First-principles data

PET-OMat-S (machine-learned potential) gives zinc-blende GaSb (F-43m) (+2% biaxial strain parallel to (001)) a lattice thermal conductivity at 300 K, averaged over x, y and z of 21.59 W/m·K, a κ_L (⊥ c, 300 K) of 21.85 W/m·K, a κ_L,c(300 K) of 21.07 W/m·K and a direction-averaged lattice contribution to the thermal conductivity at 300 K with every element isotopically pure of 21.98 W/m·K. In the lab, unstrained GaSb (F-43m) shows a thermal conductivity of 32 W/(m K). In the lab, unstrained GaSb (zincblende, F-43m) shows a thermal conductivity of 0.33 W/(cm K), or 33 W/(m K).